Calculated properties

monoclinic Sr3AlGaAs4 (Cm) / DFT-LDA (remark: doubtful: it includes the strain energy of another functional's geometry) / energy relative to the composition-weighted average of Sr3Ga2As4 and Sr3Al2As4 in their C2/m forms: 0.936 meV atom⁻¹